compound  symmetry  system  theory  result  observed
HfW3O8  P1  -  DFT-PBE  density ρ 11.01 g/cc; mean NN distance 2.048 Å; a-axis length 4.800 Å; b 5.003 Å; lattice parameter c 5.551 Å; mean interatomic distance between hafnium and its 7 nearest neighbouring atoms 2.136 Å  -
α-quartz SiO2  P3221  (0001) facet, thickness t = 9.1 Å  WC  electron affinity χ 4.17 eV  SiO2 (phase not stated): electron affinity 0.9 eV